{"compound": "SiH2F2 adsorbed on Si/Ti-terminated C54-TiSi2(131) (axes a < b < c)", "method": "optB88-vdW//rev-vdW-DF2", "remark": "the same calculation in rev-vdW-DF2 missed its lab check; some starts fell apart, so it may be short-lived", "adsorption energy (negative if bound) [eV]": -1.19, "formation energy (against HF(g), SiH4(g) and H2(g)) [eV]": -3.77}
{"compound": "monoclinic CoSb2", "space_group": "P21/c", "system": "r2SCAN structure, axes b < a < c", "method": "PBEsol + Boltzmann transport with a constant mean free path", "remark": "the same calculation in r2SCAN missed its lab check; a component's sign depends on the scattering that is assumed", "ordinary weak-field Hall coefficient at 295 K (negative if electron-like) (averaged over directions) [×10⁻¹⁰ m³/C]": 12.3}